Calculated properties

With r²SCAN+rVV10, we obtain for Cs2AgNp3S8 in P1, No. 1 a volume per atom of 31.9 Å3/atom.

With r2SCAN, we obtain for Hf2Mn3Fe in R-3m, No. 166 a volume per atom of 15.2 Å3/atom.

With r2SCAN, we obtain for TiTa14Nb in Cmmm, No. 65 a volume per atom of 18.0 Å3/atom.

Calculations on UCoH6 in R-3m with r2SCAN yield a volume per atom of 7.8 Å3/atom.

Calculations on PdPt2Au9 in P4/mmm, No. 123 with r2SCAN yield a volume per atom of 16.9 Å3/atom.

Calculations on SrPd3Ga4 in P4/mmm with r2SCAN yield a volume per atom of 19.2 Å3/atom.

With r²SCAN+rVV10, we obtain for HgGaAlSe4 in I-4, No. 82 a volume per atom of 25.5 Å3/atom.

Calculations on Mn6CoIr in Cmmm, No. 65 with r2SCAN yield a volume per atom of 13.6 Å3/atom.